DFT results

Task: estimate the r²SCAN+rVV10 result for a surface O atom (bonded to Hf, and to Cl of the adsorbate; 1.2 Å above the adsorbate-free surface's top heavy atom) beside reacted ClF3 (split into ClF (on O) and 2 × F (on Hf)) on bare monoclinic HfO2(-111) (coverage 0.76 per nm²) (remark: other products may be lower).
Answer: r(O-Hf) 2.29 angstrom and surface–adsorbate O–Cl bond length 1.51 angstrom